With DFT-r2SCAN, we obtain for the point defect Pd_{i} in α-alumina (remark: the spin is unsure; a lower state may be missing; the guest may have taken a host atom's site) an unpaired-spin count for q = +4 of 0.0, an unpaired-spin count for q = +3 of 1 and a μ_Pd in the PAW sphere at defect charge state q = +3 of 0.61 μ_B.
With DFT-r2SCAN, we obtain for Ni on In's site in wurtzite InN [P63mc] an unpaired-spin count for q = +3 of 0.0, an unpaired-spin count for q = 0 of 3 and a μ_Ni in the PAW sphere at defect charge state q = 0 of 1.76 μ_B.
Calculations on Mo on Ge's site in cristobalite-like GeSe2 [I-42d] with r²SCAN+rVV10 (remark: the spin is unsure) yield an unpaired-spin count for q = +2 of 0.0, an unpaired-spin count for q = +1 of 1, an unpaired-spin count for q = -1 of 1, a μ_Mo in the PAW sphere at defect charge state q = +1 of 0.79 μ_B and a μ_Mo in the PAW sphere at defect charge state q = -1 of 0.81 μ_B.
With DFT-r2SCAN, we obtain for the point defect S_{O} in rock-salt magnesium oxide an unpaired-spin count for q = +1 of 1 and an unpaired-spin count for q = 0 of 0.0.
With r²SCAN+rVV10, we obtain for the point defect B_{i} in 2H-tungsten diselenide (remark: the spin is unsure; a lower state may be missing) an unpaired-spin count for q = +1 of 0.0, an unpaired-spin count for q = 0 of 1, an unpaired-spin count for q = -1 of 0.0 and a μ_B in the PAW sphere at defect charge state q = 0 of 0.06 μ_B.
Calculations on the point defect Ru_{i} in rhombohedral yttrium oxyfluoride [No. 166] with DFT-r2SCAN (remark: the spin is unsure; a lower state may be missing) yield an unpaired-spin count for q = +5 of 3, an unpaired-spin count for q = +4 of 2, an unpaired-spin count for q = +3 of 1, an unpaired-spin count for q = +2 of 0.0, an unpaired-spin count for q = +1 of 1 and an unpaired-spin count for q = 0 of 2.
Calculations on the point defect Pt_{Ge} in zinc-blende GeSi [No. 216] with DFT-r2SCAN yield an unpaired-spin count for q = +1 of 1, an unpaired-spin count for q = 0 of 0.0, an unpaired-spin count for q = -1 of 1, an unpaired-spin count for q = -2 of 0.0, a μ_Pt in the PAW sphere at defect charge state q = +1 of 0.18 μ_B and a μ_Pt in the PAW sphere at defect charge state q = -1 of 0.20 μ_B.
Calculations on the point defect Ru_{i} in zinc-blende gallium phosphide [No. 216] with DFT-r2SCAN (remark: the spin is unsure; a lower state may be missing) yield an unpaired-spin count for q = +2 of 0.0, an unpaired-spin count for q = +1 of 1, an unpaired-spin count for q = 0 of 2, an unpaired-spin count for q = -2 of 0.0, a μ_Ru in the PAW sphere at defect charge state q = +1 of 0.75 μ_B and a μ_Ru in the PAW sphere at defect charge state q = 0 of 1.41 μ_B.
Calculations on Re on Hf's site in HfO2 [Pca21] with DFT-r2SCAN (remark: the spin is unsure) yield an unpaired-spin count for q = -3 of 0.0, a μ_Re in the PAW sphere at defect charge state q = +2 of 0.80 μ_B, a μ_Re in the PAW sphere at defect charge state q = +1 of 1.63 μ_B, a μ_Re in the PAW sphere at defect charge state q = 0 of 2.49 μ_B, a μ_Re in the PAW sphere at defect charge state q = -1 of 1.77 μ_B and a μ_Re in the PAW sphere at defect charge state q = -2 of 0.92 μ_B.
Calculations on Si on P's site in In4AsP3 [P-43m] (an ordered alloy) with r²SCAN+rVV10 yield an unpaired-spin count for q = 0 of 1, an unpaired-spin count for q = -1 of 0.0 and a μ_Si in the PAW sphere at defect charge state q = 0 of 0.13 μ_B.
Calculations on the point defect N_{Se} in α-germanium selenide [No. 62] with r²SCAN+rVV10 yield an unpaired-spin count for q = 0 of 1, an unpaired-spin count for q = -1 of 0.0 and a μ_N in the PAW sphere at defect charge state q = 0 of 0.10 μ_B.
Calculations on the point defect Li_{Ge} in GeSi3 [No. 115] (chemically ordered alloy) with DFT-r2SCAN (remark: the spin is unsure) yield an unpaired-spin count for q = 0 of 1, an unpaired-spin count for q = -2 of 1 and a μ_Li in the PAW sphere at defect charge state q = -2 of 0.04 μ_B.
Calculations on the point defect As_{O} in alpha-quartz silica with DFT-r2SCAN yield an unpaired-spin count for q = +4 of 1, an unpaired-spin count for q = +3 of 0.0, an unpaired-spin count for q = +2 of 1, an unpaired-spin count for q = +1 of 0.0, an unpaired-spin count for q = 0 of 1 and an unpaired-spin count for q = -1 of 0.0.
With r²SCAN+rVV10, we obtain for the point defect Mo_{i} in wurtzite cadmium selenide (remark: the spin is unsure; a lower state may be missing) an unpaired-spin count for q = +3 of 3, an unpaired-spin count for q = +2 of 4, an unpaired-spin count for q = +1 of 5, a μ_Mo in the PAW sphere at defect charge state q = +3 of 2.61 μ_B, a μ_Mo in the PAW sphere at defect charge state q = +2 of 3.24 μ_B and a μ_Mo in the PAW sphere at defect charge state q = +1 of 3.74 μ_B.
Calculations on the point defect C_{i} in CuAu-ordered AlGaAs2 [No. 115] (chemically ordered alloy) with DFT-r2SCAN (remark: the spin is unsure; a lower state may be missing) yield an unpaired-spin count for q = +1 of 1, an unpaired-spin count for q = 0 of 2, an unpaired-spin count for q = -1 of 1, an unpaired-spin count for q = -2 of 0.0, a μ_C in the PAW sphere at defect charge state q = +1 of 0.34 μ_B and a μ_C in the PAW sphere at defect charge state q = 0 of 0.42 μ_B.
Calculations on the point defect B_{Al} in magnesium aluminate spinel with DFT-r2SCAN yield an unpaired-spin count for q = +3 of 1, an unpaired-spin count for q = +2 of 0.0, an unpaired-spin count for q = +1 of 1, an unpaired-spin count for q = 0 of 0.0 and an unpaired-spin count for q = -2 of 0.0.